Compound; System; Method; Remark; Total net Bader charge summed over the adsorbate atoms [e]; Adsorbate-induced work function change [eV]; Upper end of the adsorbate's harmonic vibrational spectrum [cm^-1]
OOH adsorbed on Rh(111) precovered with 9.9 CO per nm²; 1.01 nm² cell; rev-vdW-DF2; an adsorbed state may be short-lived; -0.39; -0.36; 3379